monoclinic HfO2 [P21/c], F on O's site next to a vacancy of O, charge -2, spin 1/2, on the O site with 4 Hf at a mean 2.20 Å and the O site with 3 Hf at a mean 2.08 Å, about C1 symmetry, nucleus: Hf with 6 O at 2.06 to 2.32 Å, with the most spin / DFT-HSE06 / Voronoi spin population of the atom 0.223 electrons / spin-up minus spin-down s occupation in the atom's PAW sphere 0.001 electrons / p-orbital spin population in the atom's PAW sphere 0.004 electrons / Nd↑ − Nd↓ in the atom's PAW sphere 0.152 electrons
pre-reaction complex of the gas-phase insertion TaCl5 + SiCl2 → Ta(SiCl3)Cl4, singlet / ωB97X-D3(BJ) / length of the Ta–Cl bond that is cleaved in the reaction 2.53 Å / Mayer bond order (MBO) of the Ta–Cl bond cleaved during the reaction 0.58 / r_Ta–Si (bond formed during the reaction) 3.52 Å / Mayer bond order (MBO) of the Ta–Si bond created during the reaction 0.00 / r_Si–Cl (bond formed during the reaction) 2.34 Å / Mayer bond order (MBO) of the Si–Cl bond created during the reaction 0.65